DFT results

Q: What does rev-vdW-DF2 give for I in place of one Cu atom 5.4 Å below the Cu(100) surface?
A: The I height above the topmost atoms of the clean surface is -5.24 Å, the deviation of the iodine atom from the regular lattice position is 0.11 Å, the I–Cu nearest-neighbour distance is 2.64 Å, the Bader charge on I is -0.10 e and the largest shift in a host atom's position is 0.26 Å.